1. wurtzite GaN: GGA-PBEsol Tr(κL)/3 at 300 K 225.2 W/m·K, lattice thermal conductivity κ⊥ (normal to c) at 300 K 226.6 W/m·K, c-axis lattice thermal conductivity at 300 K 222.4 W/m·K, direction-averaged lattice contribution to the thermal conductivity at 300 K with every element isotopically pure 304.8 W/m·K [experimental value: thermal conductivity 2.3 W/(cm K) (bulk), thermal conductivity 2 W/(cm K) (single crystal, 1e+18 carriers per cm³, in the basal plane, 298 K, n-type, laser flash), thermal conductivity 200 W/(m K) (along c)]
2. AlB2P3 (P3m1): DD-RSH-CAM computed energy band gap 0.96 eV
3. Mg2CdZnO4 (P-4m2), +1% uniaxial strain along [001]: r²SCAN cell length a 3.293 Å, c 9.466 Å, theoretical density 4.699 g/cc, mean distance to the closest neighbouring atom 2.003 Å, d_min(O–first shell) 1.974 Å, first-shell O bond distance (max.) 2.189 Å
4. La₂RhC (No. 71): GGA-PBEsol density of states within about 0.2 eV of the Fermi energy 0.843 states/eV per atom, average band velocity magnitude at EF 3.202 10⁵ m/s, polycrystalline shear modulus in the Voigt-Reuss-Hill approximation 20.70 GPa, VRH Young's modulus 54.47 GPa, direction-averaged Drude plasma frequency 3.471 eV, direction-averaged resistivity scaling figure of merit (ρ0λ) 15.88 10⁻¹⁶ Ω m²
5. Ti₃Co₂Ag₃ (No. 189): r2SCAN+rVV10 E_form -0.09 eV/atom
6. MgCdZn₃S₅ (No. 160): GGA-PBEsol elastic-constant Debye temperature TD 305.4 K
7. TaV4W (F-43m): GGA-PBEsol electron-phonon resistivity at 300 K 12.2 μΩ cm
8. Mg₂Be₄SeS₅ (No. 1): GGA-PBEsol E_form -1.12 eV/atom